[a tunnelling model on HSE06 (unrelaxed)] Se for Si in plane 1 (site 2, with 4 Ti and 3 Si as neighbours) at a contact of amorphous Ti0.50Si0.50 on Si, sample 14: decimal logarithm of the specific contact resistivity in ohm cm² = -9.16
[DFT-r2SCAN] S for Si in plane 1 (site 1, with 4 Si as neighbours) at a contact of amorphous Pt0.50Si0.50 on Si, sample 1: volume increase due to the dopant = 1.77 Å^3, residual energy E_res after removing the dopant = 0.0019 eV, magnitude of the residual volume change after removing the dopant = 0.074 Å^3